First-principles data

[DFT-HSE06] N substituting for O close to the interface between amorphous Al2O3 and bixbyite In2O3(001), in bixbyite In2O3, 2.5 Å from interface 1 (remark: one site in one model; a metastable level; includes a wider rearrangement of the stack; an unsure charge correction; this method missed its lab check): ε(+4/+3) − E_VBM of bixbyite In2O3 = 2.18 eV